{"compound": "trigonal CdAgLaSb₂", "space_group": "P3m1", "system": "[112̄0], [11̄00] shear strain component = +3%", "method": "SevenNet-0 (machine-learned potential)", "lowest zone-center optical phonon frequency (negative if imaginary) [cm-1]": 44.37}
{"compound": "LaPtPdIn", "space_group": "R3m", "method": "PET-OMat-S (machine-learned potential)", "lowest zone-center optical phonon frequency (negative if imaginary) [cm-1]": 69.15}